Calculated properties

phonons alone in r2SCAN, at 300 K gives LiCo2Si in Fm-3m, no. 225 (spin-orbit: if heavy) an electron-phonon resistivity ρe-ph at room temperature of 3.63 micro-ohm cm and a conduction-electron mean free path at room temperature calculated with r2SCAN plus any correction for spin-orbit interaction of 25.8 nm.
phonons alone in r2SCAN, at 300 K gives Li2NiSi in F-43m (spin-orbit: if heavy) an electron-phonon resistivity ρe-ph at room temperature of 7.84 micro-ohm cm and a conduction-electron mean free path at room temperature calculated with r2SCAN plus any correction for spin-orbit interaction of 10.0 nm.
phonons alone in PBEsol, with the spins held in order, at 300 K gives inverse Heusler Fe2CoAl an electron-phonon resistivity ρe-ph at room temperature of 12.35 micro-ohm cm and a phonon-limited electron MFP at room temperature of 14.8 nm.
phonons alone in r2SCAN, at 300 K gives Zr2CCl2 in P-3m1, no. 164 (spin-orbit: if heavy) an electron-phonon resistivity ρe-ph at room temperature of 62.63 micro-ohm cm and a conduction-electron mean free path at room temperature calculated with r2SCAN plus any correction for spin-orbit interaction of 8.9 nm.
phonons alone in r2SCAN, at 300 K gives LiCa4Ni3H12 in Im-3m, no. 229 (spin-orbit: if heavy) an electron-phonon resistivity ρe-ph at room temperature of 9.44 micro-ohm cm and a conduction-electron mean free path at room temperature calculated with r2SCAN plus any correction for spin-orbit interaction of 20.3 nm.
phonons alone in PBEsol, with the spins held in order, at 300 K predicts that Co4Ni4Cu in I4/mmm, no. 139 has an electron-phonon resistivity ρe-ph at room temperature of 2.38 micro-ohm cm and a phonon-limited electron MFP at room temperature of 61.1 nm.